The band of the Mo-O stretch of O bonded to Mo (one mode per cell) at the reacting site before the step O-H* + O-MoOCl3* → (O)2MoOCl2* + HCl (earlier: MoOCl4 binds at O-H and loses Cl as HCl) on OH-terminated amorphous SiO2 (4.1 OH nm⁻²) (simulation cell of 1.5 nm²) was studied in r²SCAN+rVV10 (remark: such values missed their lab check in r2SCAN+rVV10; one small patch, and a learned potential made the glass), where its harmonic wavenumber equals 1054 cm-1 and its harmonic wavenumber with D in place of H equals 1053 cm-1.